Simulation summary

r2SCAN meta-GGA gives SrPdAs [P-6m2] an interband ε_2 at 3 eV of 5.3 and an interband ε_2 at 5 eV of 5.4.
r2SCAN meta-GGA predicts that Ti6C4P [Cmcm] has an interband ε_2 at 0.5 eV of 51, an interband ε_2 at 0.75 eV of 39, an interband ε_2 at 1 eV of 31, an interband ε_2 at 1.25 eV of 24, an interband ε_2 at 1.5 eV of 19 and an interband ε_2 at 2 eV of 18.
r2SCAN meta-GGA gives YSn2 [Cmcm] an interband ε_2 at 0.5 eV of 62, an interband ε_2 at 0.75 eV of 47, an interband ε_2 at 1 eV of 35, an interband ε_2 at 1.25 eV of 25, an interband ε_2 at 1.5 eV of 23 and an interband ε_2 at 2 eV of 17.
r2SCAN meta-GGA predicts that Ge1 Pd2 Sr1 [#62] has an interband ε_2 at 3 eV of 10 and an interband ε_2 at 5 eV of 4.7.
r2SCAN meta-GGA gives Al1 C1 Hf2 Sc1 [#123] an interband ε_2 at 0.5 eV of 0.58, an interband ε_2 at 0.75 eV of 2.2, an interband ε_2 at 1 eV of 4.5, an interband ε_2 at 1.25 eV of 7.4, an interband ε_2 at 1.5 eV of 9.0 and an interband ε_2 at 2 eV of 17.
r2SCAN meta-GGA predicts that Bi1 Ti8 [#139] has an interband ε_2 at 3 eV of 19 and an interband ε_2 at 5 eV of 7.0.
r2SCAN meta-GGA predicts that Ca3 Pd8 Y1 [#160] has an interband ε_2 at 0.5 eV of 39, an interband ε_2 at 0.75 eV of 55, an interband ε_2 at 1 eV of 32, an interband ε_2 at 1.25 eV of 28, an interband ε_2 at 1.5 eV of 29 and an interband ε_2 at 2 eV of 16.
r2SCAN meta-GGA predicts that Au1 N1 Sc2 Y1 [#123] has an interband ε_2 at 0.5 eV of 32, an interband ε_2 at 0.75 eV of 23, an interband ε_2 at 1 eV of 16, an interband ε_2 at 1.25 eV of 14, an interband ε_2 at 1.5 eV of 13 and an interband ε_2 at 2 eV of 12.